| Formula | Symmetry | Theory | Remark | Energy of mixing from LaPd2Pt2Ag and LaPd2Au2Ag in the Imm2 structure [meV/atom] |
|---|---|---|---|---|
| monoclinic Ag1 Au1 La1 Pd2 Pt1 | Cm | LDA | doubtful: it includes the strain energy of another functional's geometry | 2.775 |